Crystal, Space group, Theory, E_f [eV per atom]
IrZn4Ga, No. 15, r²SCAN, -0.2
Sc2S2IBr, Pmm2, r2SCAN+rVV10, -2.0
BaPt2Si2, Fddd, r²SCAN, -1.0
Cs2NaCeF6 elpasolite, -, r2SCAN+U, -3.6
LaPdAu4, No. 216, r²SCAN, -0.5
Cu3ScTe3, No. 148, r²SCAN, -0.5
Sr2Ag12In5, R-3m, r²SCAN, -0.2
PtGe3P2, No. 1, r²SCAN, -0.3
CrFeAs, No. 216, r²SCAN, 0.0
K3Ce3PaSe8, R-3m, r2SCAN+rVV10, -1.9
WCo5Pt6, Cmmm, r²SCAN, -0.2
BaSr3Pd, Pc, r2SCAN+rVV10, -0.3
Hf2TiGa, P4/mmm, r²SCAN, -0.3
HfCoRhCu, No. 47, r²SCAN, -0.4
Pu2RhCu3, No. 166, r²SCAN, -0.3
Cs2LaPuSe4, P2/m, r2SCAN+rVV10, -2.0
C3H7Br2NO2Pb, No. 14, r2SCAN+rVV10, -0.6
Y8PdAu2, No. 12, r²SCAN, -0.5
K2Ac2Ti3O10, No. 139, r²SCAN, -3.3
Ba2UO3N, No. 71, r²SCAN, -2.8
La2CuInS5, Pnma, r²SCAN, -1.7
CoRh3, No. 221, r²SCAN, 0.0
Fr3K(TeO3)2, No. 164, r2SCAN+rVV10, -1.6
BaCuBi2, No. 129, r2SCAN+rVV10, -0.5